- S5 Te1 Ti2 W1 in P3m1: HSEsol largest atomic spin magnetic moment 0.442 μ_B